rev-vdW-DF2//r2SCAN+rVV10 predicts that the reaction PH3(g) → PH2* + H* (dissociative adsorption) at the two atoms of one dimer (bare Si and bare Si) on otherwise H-covered Si(001) with a (2×1) reconstruction (cell cross-section 2.36 nm² parallel to the surface) (remark: not checked against measurements) has an adsorption energy before reaction (negative if bound) of -0.98 eV and a reaction energy (from the separated reactants to the product) of -2.28 eV. HSE06-D3(BJ)//r2SCAN+rVV10 gives the ligand transfer O* + Htfac → O-H* + tfac* (tfac = trifluoroacetylacetonate), which hands tfac to a top Si atom (originally bonded to 4 O) on amorphous SiO2 with 1.4 free OH per nm² (1.45 nm² cell) (remark: not checked against measurements; one patch of a glass that a learned potential made; the site is in a strained three-membered ring; the surface is metastable, as it has a lower form) an adsorption energy before reaction (negative if bound) of -0.60 eV and a reaction energy (from the separated reactants to the product, in the surface's lowest form found) of -1.49 eV.